DFT results

According to r²SCAN, BaPr2FeS5 (space group I4/mcm) has a barium 5p occupation number per atom of 6.0, a centroid of the occupied Ba 5p PDOS (E_VBM = 0) of -13.53 eV, a praseodymium 5d occupation number per atom of 1.9, an iron 3d occupation number per atom of 6.4, a centroid of the occupied Fe 3d PDOS (E_VBM = 0) of -3.70 eV and a sulfur 3p occupation number per atom of 4.9.
According to r²SCAN, CaHf4(PO4)6 (space group R-3, no. 148) has a hafnium 5d occupation number per atom of 1.7, a centroid of the occupied Hf 5d PDOS (E_VBM = 0) of -3.90 eV, a phosphorus 3p occupation number per atom of 1.0, a centroid of the occupied P 3p PDOS (E_VBM = 0) of -5.03 eV, an oxygen 2p occupation number per atom of 5.0 and a centroid of the occupied O 2p PDOS (E_VBM = 0) of -2.69 eV.
According to r²SCAN, MgNi5B2 (space group Immm, no. 71) has a nickel 3d occupation number per atom of 8.8, a band center ε_3d − EF of occupied Ni states of -2.22 eV, a boron 2p occupation number per atom of 2.8 and a band center ε_2p − EF of occupied B states of -4.49 eV.
According to r²SCAN, PdInGa5 (space group P4/mmm, no. 123) has a palladium 4d occupation number per atom of 9.2, a band center ε_4d − EF of occupied Pd states of -3.95 eV, an indium 5s occupation number per atom of 1.2, a band center ε_5s − EF of occupied In states of -4.60 eV, an indium 5p occupation number per atom of 1.6 and a band center ε_5p − EF of occupied In states of -4.81 eV.
At the r²SCAN level, CaCe2S2F4 (space group I4/mmm) shows a cerium 5d occupation number per atom of 1.2, a centroid of the occupied Ce 5d PDOS (E_VBM = 0) of -4.35 eV, a cerium 4f occupation number per atom of 1.2, a centroid of the occupied Ce 4f PDOS (E_VBM = 0) of -0.44 eV, a sulfur 3p occupation number per atom of 4.6 and a centroid of the occupied S 3p PDOS (E_VBM = 0) of -3.06 eV.
At the r²SCAN level, ZrPdAuGa (space group F-43m, no. 216) shows a gallium 4s occupation number per atom of 1.2, a band center ε_4s − EF of occupied Ga states of -7.00 eV, a gallium 4p occupation number per atom of 2.5 and a band center ε_4p − EF of occupied Ga states of -3.37 eV.
At the r²SCAN level, CaAu2In5 (space group Immm, no. 71) shows a gold 5d occupation number per atom of 9.6, a band center ε_5d − EF of occupied Au states of -5.25 eV, an indium 5s occupation number per atom of 1.2, a band center ε_5s − EF of occupied In states of -5.68 eV, an indium 5p occupation number per atom of 2.2 and a band center ε_5p − EF of occupied In states of -3.64 eV.
At the r²SCAN+rVV10 level, CaAgBi (space group P63/mmc, no. 194) shows a silver 4d occupation number per atom of 9.9, a band center ε_4d − EF of occupied Ag states of -5.51 eV, a bismuth 6s occupation number per atom of 1.8, a band center ε_6s − EF of occupied Bi states of -11.57 eV, a bismuth 6p occupation number per atom of 4.6 and a band center ε_6p − EF of occupied Bi states of -2.77 eV.
According to r²SCAN+rVV10, K2DyBiTe4 (space group P2/m, no. 10) has a potassium 3p occupation number per atom of 6.0, a centroid of the occupied K 3p PDOS (E_VBM = 0) of -13.59 eV, a dysprosium 5d occupation number per atom of 1.8, a bismuth 6s occupation number per atom of 2.0, a centroid of the occupied Bi 6s PDOS (E_VBM = 0) of -10.21 eV and a bismuth 6p occupation number per atom of 2.5.
According to r²SCAN, KAl5S8 (space group C2/m, no. 12) has a potassium 3p occupation number per atom of 6.0, a centroid of the occupied K 3p PDOS (E_VBM = 0) of -13.07 eV, an aluminum 3p occupation number per atom of 1.7, a sulfur 3p occupation number per atom of 4.8 and a centroid of the occupied S 3p PDOS (E_VBM = 0) of -2.25 eV.
At the r²SCAN level, TeO3 (space group Pnma) shows a tellurium 5s occupation number per atom of 0.7, a centroid of the occupied Te 5s PDOS (E_VBM = 0) of -10.12 eV, a tellurium 5p occupation number per atom of 1.2, a centroid of the occupied Te 5p PDOS (E_VBM = 0) of -6.08 eV, an oxygen 2p occupation number per atom of 5.0 and a centroid of the occupied O 2p PDOS (E_VBM = 0) of -2.33 eV.
According to r²SCAN+U, RaCo2(PO4)2·H2O (space group C2) has a cobalt 3d occupation number per atom of 7.2, a centroid of the occupied Co 3d PDOS (E_VBM = 0) of -2.25 eV, a hydrogen 1s occupation number per atom of 0.4, a centroid of the occupied H 1s PDOS (E_VBM = 0) of -8.28 eV, a phosphorus 3p occupation number per atom of 1.0 and a centroid of the occupied P 3p PDOS (E_VBM = 0) of -5.41 eV.
According to r²SCAN, TiVW (space group P-1, no. 2) has a titanium 3d occupation number per atom of 2.9, a band center ε_3d − EF of occupied Ti states of -1.24 eV, a vanadium 3d occupation number per atom of 3.9, a band center ε_3d − EF of occupied V states of -1.37 eV, a tungsten 5d occupation number per atom of 5.1 and a band center ε_5d − EF of occupied W states of -2.34 eV.
At the r²SCAN level, In3HfF7 (space group Cm) shows a fluorine 2p occupation number per atom of 5.5 and a centroid of the occupied F 2p PDOS (E_VBM = 0) of -4.83 eV.
According to r²SCAN, HfNb5C4 (space group C2/m) has a hafnium 5d occupation number per atom of 2.9, a niobium 4d occupation number per atom of 4.0, a band center ε_4d − EF of occupied Nb states of -2.85 eV, a carbon 2p occupation number per atom of 3.2 and a band center ε_2p − EF of occupied C states of -4.10 eV.
At the r²SCAN+rVV10 level, C4H8Cl2O (space group C2/c, no. 15) shows a carbon 2p occupation number per atom of 2.8, a centroid of the occupied C 2p PDOS (E_VBM = 0) of -4.85 eV, a hydrogen 1s occupation number per atom of 0.6, a centroid of the occupied H 1s PDOS (E_VBM = 0) of -4.80 eV, an oxygen 2p occupation number per atom of 4.6 and a centroid of the occupied O 2p PDOS (E_VBM = 0) of -3.12 eV.